formula	symmetry	system	method	remark	result
Hf2Si	I4/mcm	substitutional rhodium on the silicon site, 1 out of 8	r²SCAN+SOC	-	density of states within about 0.4 eV of the Fermi energy 0.614 states/eV per atom
Ba3Sn2BiO9	P-3m1	neutral barium vacancy (site 2 of 2), 30-site supercell, all Δμ = 0 relative to the elemental phases	LDA	doubtful: it includes the strain energy of another functional's geometry	formation enthalpy 8.38 eV
Sc2HfS4	Cmmm	neutral sulfur vacancy (4-fold site), calculated in a cell of 28 atoms	r²SCAN+SOC	-	density of states within about 0.4 eV of the Fermi energy 0.423 states/eV per atom
MgSn4Se5	C2/m	substitutional arsenic on the selenium site (site 2 of 3), 1 out of 15	r2SCAN	doubtful: the cells may differ in a second way, such as a distortion that only some of them made, so their differences needn't come from the stated change	substitution energy E_sub 0.90 eV
Hf2Zr2S5O	Cm	-	PBEsol	-	density of states within about 0.4 eV of the Fermi energy 0.381 states/eV per atom
Hf4SSe3Te4	Pm	-	rVV10	-	density of states within about 0.4 eV of the Fermi energy 0.193 states/eV per atom
Co5Pt2Pd	I4/mmm	substitutional gold on the cobalt site (next to 6 Co, 2 Pd and 4 Pt), 1 out of 20	r2SCAN	doubtful: the cells may differ in a second way, such as a distortion that only some of them made, so their differences needn't come from the stated change	total spin moment per cell 42.78 Bohr magnetons
(11-20) FrScSe2 surface	P63/mmc	film 6.0 angstroms in thickness	HSE06	-	electron affinity (EA) 2.00 eV